First-principles data

compound & space group & system & theory & substitutional energy [eV] \\
\hline
Sn₂SiS₄ & P2₁/c, No. 14 & Au dopant on a Sn site (3-fold site), 1 in every 8 substituted & rev-vdW-DF2 & 2.36 \\
Ge₅Si₃ & P3m1, No. 156 & Ga dopant on a Ge site (site 4 of 5), 1 in every 45 substituted & PET-OMat-S (machine-learned potential) & 0.23 \\